With r2SCAN, we obtain for F on O's site next to a vacancy of Ti in rutile TiO2 [P42/mnm] (charge -3, atom: Ti with 5 O at 1.78 to 2.10 Å and 1 F at 1.95 Å, 1.9 Å from the defect) a net Bader charge on Ti in the ground state of 2.33 e and a Bader charge difference Δq of Ti (defective minus pristine crystal) of -0.01 e.